According to HSE12s+SOC, Nb6TeSe in Pm-3 has a calculated band gap of 0.00 eV.
At the mBEEF level, ScRhAu2 in P4/mmm (+3% uniaxial strain along [110], other dimensions held) shows a calculated band gap of 0.00 eV.
At the rVV10 level, GeHf₃C₃Sn in Pmm2 shows a lowest optical phonon at the zone centre (negative if imaginary) of 34.69 cm⁻¹.
Experimentally, unstrained PtS (P42/mmc) has a band gap of 0.64 eV (thermal gap). At the HISS+SOC level, PtS in P42/m (-1.5% biaxial strain in the (001) plane) shows a calculated band gap of 1.90 eV.
According to DFT (r2SCAN), La4SnSe3 in I4/mmm (+0.8% uniaxial strain along [100]) (remark: without LO-TO splitting) has a top optical phonon of 172 cm⁻¹.
According to HISS, Zn₂Pd₃Cd₂Mg in Immm has a calculated band gap of 0.00 eV.
According to HISS, PdPtZr₂ in Cmmm has a calculated band gap of 0.00 eV.
According to optB88-vdW, VTi₇C₄ in R3m has a volume of 13.0 Å³ per atom.
According to SG4, Ba2CN2BrCl in Cm has a mean electron mass of 0.47 electron masses.
According to DFT (LDA), CaLaPTe in R3m has a lowest optical phonon at the zone centre (negative if imaginary) of 98.94 cm⁻¹.
According to RPA@r2SCAN, ZnAgTi in P6̄m2 has an energy of formation of -0.03 eV per atom.
According to DFT-PBEsol, HgSnBiSb in I212121 has an energy of formation of 0.09 eV per atom.
According to rev-vdW-DF2, iron monosilicide in Pm3̄m (biaxially strained by -1% in the (111) plane) (remark: doubtful) has a mean Fermi velocity of 1.623 10⁵ m/s.
At the DFT-PBEsol level, CdRbAs in P4/nmm shows an elastic constant C44 of 11.03 GPa, a Poisson's ratio (Hill average) of 0.250, a longitudinal speed of sound in a polycrystal of 2.963 km/s, a transverse speed of sound in a polycrystal of 1.711 km/s and an elastic Debye temperature of 184.8 K.
At the HSE06+D3(BJ) level, Pd₂Pt₂Te₆SeS in Cm shows a density of states within about 0.4 eV of the Fermi level of 0.349 states/eV per atom and an energy of mixing from PtPdTe3Se and PtPdTe3S in the P3m1 structure of 1.427 meV/atom.
At the SOGGA level, Zn₂Ba₂O₂SeTe in P3m1 shows a hole mass (harmonic mean over directions) of 0.316 m_e.